{"compound": "TaN", "space_group": "No. 187", "system": "V_N–Cl complex", "method": "r²SCAN", "remark": "not checked against measurements; the small cell strains the interstitial, raising its energy", "log₁₀ cv for 50% Cl trapping at 100 °C (cv in vacancies per host atom)": -115.1, "log₁₀ cv for 50% Cl trapping at 400 °C (cv in vacancies per host atom)": -63.6, "log₁₀ cv for 50% Cl trapping at 800 °C (cv in vacancies per host atom)": -39.7}
{"compound": "W2C", "space_group": "No. 162", "system": "V_W–Cl complex", "method": "PBEsol on rescaled r²SCAN geometries", "remark": "not checked against measurements", "log₁₀ cv for 50% Cl trapping at 100 °C (cv in vacancies per host atom)": -54.8, "log₁₀ cv for 50% Cl trapping at 400 °C (cv in vacancies per host atom)": -30.6, "log₁₀ cv for 50% Cl trapping at 800 °C (cv in vacancies per host atom)": -19.5}
{"compound": "HfB2", "space_group": "No. 191", "system": "V_B–Cl complex", "method": "r²SCAN+rVV10 on rescaled r²SCAN geometries", "remark": "not checked against measurements", "log₁₀ cv for 50% Cl trapping at 100 °C (cv in vacancies per host atom)": -84.8, "log₁₀ cv for 50% Cl trapping at 400 °C (cv in vacancies per host atom)": -47.3, "log₁₀ cv for 50% Cl trapping at 800 °C (cv in vacancies per host atom)": -29.9}
{"compound": "Au", "space_group": "Fm-3m", "system": "Cl trapped at a vacancy", "method": "RPBE on rescaled r²SCAN geometries", "remark": "not checked against measurements; the small cell strains the interstitial, raising its energy", "log₁₀ cv for 50% Cl trapping at 100 °C (cv in vacancies per host atom)": -28.5, "log₁₀ cv for 50% Cl trapping at 400 °C (cv in vacancies per host atom)": -16.0, "log₁₀ cv for 50% Cl trapping at 800 °C (cv in vacancies per host atom)": -10.2}
{"compound": "Ta2C", "space_group": "P-3m1", "system": "Cl trapped at a vacancy of C", "method": "r²SCAN+rVV10 on rescaled r²SCAN geometries", "remark": "not checked against measurements; the lowest interstitial has a host atom off its site, which may take a high barrier to reach; in the undisturbed crystal it would dissolve less, bind to vacancies more strongly and perhaps move faster", "log₁₀ cv for 50% Cl trapping at 100 °C (cv in vacancies per host atom)": -48.6, "log₁₀ cv for 50% Cl trapping at 400 °C (cv in vacancies per host atom)": -26.6, "log₁₀ cv for 50% Cl trapping at 800 °C (cv in vacancies per host atom)": -16.4}